1. interstitial O near the interface of amorphous Al2O3 on amorphous InGa3Zn2O8, 5.8 Å into the amorphous InGa3Zn2O8 from interface 1, bonded to 1 O at charge +2, bonded to 1 Ga + 2 In + 1 Zn at charge -2: HSE06 hybrid DFT (remark: one site in one model; the defect moves or rebonds away from this site; its depth differs with its charge; this method missed its lab check) transition level above valence band of amorphous InGa3Zn2O8 (0/-2) 1.63 eV, transition level below conduction band of amorphous InGa3Zn2O8 (0/-2) 1.23 eV, transition level above valence band of amorphous Al2O3 (0/-2) 1.21 eV, transition level below conduction band of amorphous Al2O3 (0/-2) 4.22 eV